Computed values

Formula & Symmetry & Case & Functional & Remark & Result \\
\hline
periclase (MgO) & - & F substituting for O next to a Mg monovacancy, charge +2, spin 3/2, about C2v symmetry, nucleus: O with 5 Mg at 2.14 to 2.25 Å, with the most spin, mean of 2 alike & hybrid DFT (HSE06) & HSE06, which gave the structure, may spread the hole too far & Fermi contact hyperfine coupling a$_{iso}$ of ¹⁷O -14.7 MHz; A$_{dip}$(¹⁷O) (A∥ = A$_{iso}$ + 2A_dip) -37.9 MHz; electric quadrupole interaction constant eQV_zz/h of O-17 -14.4 MHz; EFG asymmetry parameter η 0.04; net unpaired spin inside the atomic Voronoi polyhedron 0.770 electrons; l = 0 projected spin population in the atom's PAW sphere 0.011 electrons \\
zincite (ZnO) & - & In substituting for Zn next to N substituting for O, charge +1, spin 1/2, about C1 symmetry, nucleus: O with 4 Zn at 1.97 to 1.99 Å, 3.12 Å from the atom with the most spin & r2SCAN on HSE06 geometries & in a test radical the isotropic part was over 25% off the all-electron value & Fermi contact hyperfine coupling a$_{iso}$ of ¹⁷O -12.0 MHz; A$_{dip}$(¹⁷O) (A∥ = A$_{iso}$ + 2A_dip) -9.19 MHz \\
ZrHfO$_{4}$ & Pc, #7 & La substituting for Hf next to N substituting for O, polar orthorhombic phase, Hf and Zr in alternate (001) planes, charge +1, spin 1/2, on the O site with 2 Hf and 2 Zr at a mean 2.19 Å, about C1 symmetry, nucleus: O with 2 Hf at 2.03 to 2.21 Å and 1 Zr at 2.13 Å, 2.64 Å from the atom with the most spin & hybrid DFT (HSE06) & this charge is never the stable one & Fermi contact hyperfine coupling a$_{iso}$ of ¹⁷O -6.03 MHz; A$_{dip}$(¹⁷O) (A∥ = A$_{iso}$ + 2A_dip) -4.54 MHz; electric quadrupole interaction constant eQV_zz/h of O-17 1.84 MHz; EFG asymmetry parameter η 0.33; net unpaired spin inside the atomic Voronoi polyhedron 0.026 electrons; l = 0 projected spin population in the atom's PAW sphere 0.001 electrons \\
tetragonal TiSrO$_{3}$ & I4/mcm, #140 & Rh substituting for Ti, charge +1, spin 1, about C1 symmetry, nucleus: O with 1 Rh at 1.95 Å, 1 Ti at 2.02 Å and 3 Sr at 2.69 to 2.77 Å, 1.95 Å from the atom with the most spin, mean of 2 alike & DD-PBE0 on HSE06 geometries & some of the distortion may be the host's own & Fermi contact hyperfine coupling a$_{iso}$ of ¹⁷O -1.61 MHz; A$_{dip}$(¹⁷O) (A∥ = A$_{iso}$ + 2A_dip) -5.34 MHz; electric quadrupole interaction constant eQV_zz/h of O-17 -6.61 MHz; net unpaired spin inside the atomic Voronoi polyhedron 0.052 electrons \\
theta-Al$_{2}$O$_{3}$ & C2/m, #12 & oxygen divacancy, charge +1, spin 1/2, on the O site with 3 Al at a mean 1.83 Å and the O site with 3 Al at a mean 1.79 Å, about C1 symmetry, nucleus: O with 3 Al at 1.76 to 1.84 Å, 3.47 Å from the atom with the most spin & PBEsol on HSE06 geometries & this charge is never the stable one & Fermi contact hyperfine coupling a$_{iso}$ of ¹⁷O -14.8 MHz; A$_{dip}$(¹⁷O) (A∥ = A$_{iso}$ + 2A_dip) -2.46 MHz; electric quadrupole interaction constant eQV_zz/h of O-17 4.00 MHz; net unpaired spin inside the atomic Voronoi polyhedron 0.024 electrons \\
m-ZrO$_{2}$ & - & N substituting for O next to Sc substituting for Zr, charge +1, spin 1/2, on the O site with 3 Zr at a mean 2.09 Å, about C1 symmetry, nucleus: O with 2 Zr at 2.03 to 2.12 Å and 1 Sc at 2.12 Å, 2.65 Å from the atom with the most spin & DD-PBE0 on HSE06 geometries & - & Fermi contact hyperfine coupling a$_{iso}$ of ¹⁷O -4.50 MHz; A$_{dip}$(¹⁷O) (A∥ = A$_{iso}$ + 2A_dip) -3.64 MHz; electric quadrupole interaction constant eQV_zz/h of O-17 0.22 MHz; net unpaired spin inside the atomic Voronoi polyhedron 0.023 electrons \\
beta-Ga$_{2}$O$_{3}$ & C2/m, #12 & Ca substituting for Ga next to Cl substituting for O, charge +1, spin 1/2, on the O site with 3 Ga at a mean 1.91 Å and the Ga site with 6 O at a mean 2.00 Å, about C1 symmetry, nucleus: O with 3 Ga at 1.86 to 1.96 Å, 2.71 Å from the atom with the most spin & DD-PBE0 on HSE06 geometries & - & Fermi contact hyperfine coupling a$_{iso}$ of ¹⁷O -10.3 MHz; A$_{dip}$(¹⁷O) (A∥ = A$_{iso}$ + 2A_dip) -8.30 MHz; electric quadrupole interaction constant eQV_zz/h of O-17 6.76 MHz; net unpaired spin inside the atomic Voronoi polyhedron 0.044 electrons \\
zircon (ZrSiO$_{4}$) & - & N substituting for O next to an O monovacancy, charge +2, spin 1/2, about Cs symmetry, nucleus: O with 1 Si at 1.63 Å and 2 Zr at 2.15 to 2.21 Å, 2.97 Å from the atom with the most spin, mean of 2 alike & hybrid DFT (HSE06) & - & Fermi contact hyperfine coupling a$_{iso}$ of ¹⁷O -1.44 MHz; A$_{dip}$(¹⁷O) (A∥ = A$_{iso}$ + 2A_dip) -1.17 MHz; net unpaired spin inside the atomic Voronoi polyhedron 0.005 electrons; PAW-sphere p spin population of the atom 0.004 electrons \\
tetragonal GeO$_{2}$ & - & N substituting for O next to N substituting for O, charge 0, spin 1, about C2h symmetry, nucleus: O with 3 Ge at 1.88 to 1.90 Å, 2.69 Å from the atom with the most spin, mean of 4 alike & PBEsol on HSE06 geometries & - & Fermi contact hyperfine coupling a$_{iso}$ of ¹⁷O -0.63 MHz; A$_{dip}$(¹⁷O) (A∥ = A$_{iso}$ + 2A_dip) -1.80 MHz; electric quadrupole interaction constant eQV_zz/h of O-17 7.45 MHz; net unpaired spin inside the atomic Voronoi polyhedron 0.020 electrons \\
monoclinic HfO$_{2}$ & P2$_{1}$/c, #14 & Sn substituting for Hf next to Cu in an interstitial position, charge 0, spin 1/2, about C1 symmetry, nucleus: O with 2 Hf at 2.02 to 2.10 Å and 1 Sn at 2.15 Å, 2.15 Å from the atom with the most spin & r2SCAN on HSE06 geometries & this charge is never the stable one; in a test radical the isotropic part was over 25% off the all-electron value & Fermi contact hyperfine coupling a$_{iso}$ of ¹⁷O -83.4 MHz; A$_{dip}$(¹⁷O) (A∥ = A$_{iso}$ + 2A_dip) -12.1 MHz \\
alpha-quartz SiO$_{2}$ & - & Sn substituting for Si next to Zr substituting for Si, charge +1, spin 1/2, about C1 symmetry, nucleus: O with 1 Sn at 2.01 Å and 1 Zr at 2.33 Å, with the most spin & r2SCAN on HSE06 geometries & in a test radical the isotropic part was over 25% off the all-electron value & Fermi contact hyperfine coupling a$_{iso}$ of ¹⁷O -95.5 MHz; A$_{dip}$(¹⁷O) (A∥ = A$_{iso}$ + 2A_dip) -130 MHz \\
bixbyite Y$_{2}$O$_{3}$ & - & Ca substituting for Y next to Hf substituting for Y, charge +1, spin 1/2, on the Y site with 6 O at a mean 2.28 Å and the Y site with 6 O at a mean 2.28 Å, about C1 symmetry, nucleus: O with 4 Y at 2.25 to 2.33 Å, 2.85 Å from the atom with the most spin & PBEsol on HSE06 geometries & - & Fermi contact hyperfine coupling a$_{iso}$ of ¹⁷O -4.26 MHz; A$_{dip}$(¹⁷O) (A∥ = A$_{iso}$ + 2A_dip) -13.9 MHz; net unpaired spin inside the atomic Voronoi polyhedron 0.092 electrons \\
tetragonal rutile SnO$_{2}$ & - & N substituting for O next to Zn substituting for Sn, charge +2, spin 1/2, about C1 symmetry, nucleus: O with 1 N at 1.35 Å and 2 Sn at 2.14 to 2.30 Å, 1.35 Å from the atom with the most spin & r2SCAN on HSE06 geometries & in a test radical the isotropic part was over 25% off the all-electron value & Fermi contact hyperfine coupling a$_{iso}$ of ¹⁷O -33.1 MHz; A$_{dip}$(¹⁷O) (A∥ = A$_{iso}$ + 2A_dip) -32.2 MHz \\
hexagonal La2O3 & P-3m1 & Ni on La's site, charge 0, spin 3/2, about C3v symmetry, nucleus: O with 1 Ni at 1.86 Å and 3 La at 2.53 to 2.59 Å, 1.86 Å from the atom with the most spin, mean of 3 alike & PBEsol on HSE06 geometries & - & Fermi contact hyperfine coupling a$_{iso}$ of ¹⁷O -11.5 MHz; A$_{dip}$(¹⁷O) (A∥ = A$_{iso}$ + 2A_dip) 6.02 MHz; electric quadrupole interaction constant eQV_zz/h of O-17 -3.54 MHz; net unpaired spin inside the atomic Voronoi polyhedron 0.280 electrons \\
HfSiO4 & I41/amd & P on Si's site next to interstitial H, charge -1, spin 1/2, about C1 symmetry, nucleus: O with 1 P at 1.70 Å and 2 Hf at 2.10 to 2.11 Å, 1.7 Å from the atom with the most spin & r2SCAN on HSE06 geometries & this charge is never the stable one; in a test radical the isotropic part was over 25% off the all-electron value & Fermi contact hyperfine coupling a$_{iso}$ of ¹⁷O -34.3 MHz; A$_{dip}$(¹⁷O) (A∥ = A$_{iso}$ + 2A_dip) -10.5 MHz \\
anatase TiO2 & I41/amd & vanadium (V, which isn't a vacancy) on Ti's site, charge 0, spin 1/2, about Cs symmetry, nucleus: O with 2 Ti at 1.91 to 1.97 Å and 1 V at 1.95 Å, 1.95 Å from the atom with the most spin, mean of 2 alike & PBEsol on HSE06 geometries & - & Fermi contact hyperfine coupling a$_{iso}$ of ¹⁷O 3.52 MHz; A$_{dip}$(¹⁷O) (A∥ = A$_{iso}$ + 2A_dip) -2.73 MHz; electric quadrupole interaction constant eQV_zz/h of O-17 -1.65 MHz; net unpaired spin inside the atomic Voronoi polyhedron 0.014 electrons \\
sinoite (Si$_{2}$N$_{2}$O) & - & vanadium substituting for Si, charge 0, spin 1/2, about C1 symmetry, nucleus: O with 1 Si at 1.62 Å and 1 V at 1.75 Å, 1.75 Å from the atom with the most spin & PBEsol on HSE06 geometries & - & Fermi contact hyperfine coupling a$_{iso}$ of ¹⁷O 5.20 MHz; A$_{dip}$(¹⁷O) (A∥ = A$_{iso}$ + 2A_dip) -3.07 MHz; electric quadrupole interaction constant eQV_zz/h of O-17 -2.74 MHz; net unpaired spin inside the atomic Voronoi polyhedron 0.011 electrons \\